Calculated properties

Task: estimate the result of a mean-field microkinetic model on r2SCAN+rVV10//rev-vdW-DF2 (worse than guessing on published processes) for thermal ALD of ZrSi2 on Si-terminated ZrSi2(021) (axes c < a < b) from Zr(CH3)2Cp2, then SiH3CH3 (doses: 10 Pa for 2 s then 100 Pa for 10 s, with 5 s purges) (remark: this model missed its lab check; the model has no sink for the precursor's carbon, so any that stays limits growth; no growth of ZrSi2, with solid SiC favoured; that may be false, as this functional puts deposition too far uphill).
Answer: net GPC (Si, 100 °C) 0.00 atoms/nm², net GPC (Zr, 100 °C) 0.00 atoms/nm², net GPC (Si, 200 °C) 0.00 atoms/nm² and net GPC (Zr, 200 °C) 0.00 atoms/nm²

Task: estimate the result of a mean-field microkinetic model on rev-vdW-DF2 (worse than guessing on published processes) for thermal ALD of Ti5Si3 on Si/Ti-terminated Ti5Si3(0001) from TiCpCl3, then SiH2I2 (doses: 10 Pa for 2 s then 100 Pa for 10 s, with 5 s purges) (remark: this model missed its lab check; the model has no sink for the precursor's carbon, so any that stays limits growth; no growth of Ti5Si3, with solid SiC favoured; that may be false, as this functional puts deposition too far uphill).
Answer: net GPC (Si, 400 °C) 0.00 atoms/nm² and net GPC (Ti, 400 °C) 0.00 atoms/nm²

Q: What does a mean-field microkinetic model on rev-vdW-DF2 (worse than guessing on published processes) give for thermal ALD TiSi2 from Ti(C6H6)2 + SiH4 + H2 (in that order) on Si/Ti-terminated C54-TiSi2(131), a < b < c convention (doses: 10 Pa for 2 s then 100 Pa for 10 s then 100 Pa for 10 s, with 5 s purges) (remark: this model missed its lab check; the model has no sink for the precursor's carbon, so any that stays limits growth; saturation is unsure, as dense layers rebuild the surface; self-limited growth)?
A: The net GPC (Si, 400 °C) is 3.1 atoms/nm² and the net GPC (Ti, 400 °C) is 1.6 atoms/nm².

Task: estimate the result of a mean-field microkinetic model on r2SCAN+rVV10//rev-vdW-DF2 (worse than guessing on published processes) for thermal ALD of TiSi on Si-terminated TiSi(210) (axes b < c < a) from TiCpCl3, then Si2Cl6, then H2 (doses: 10 Pa for 2 s then 100 Pa for 10 s then 100 Pa for 10 s, with 5 s purges) (remark: this model missed its lab check; the model has no sink for the precursor's carbon, so any that stays limits growth; some by-products' volatility is assumed; self-limited growth, with solid TiC favoured).
Answer: net GPC (Si, 400 °C) 0.43 atoms/nm² and net GPC (Ti, 400 °C) 0.43 atoms/nm²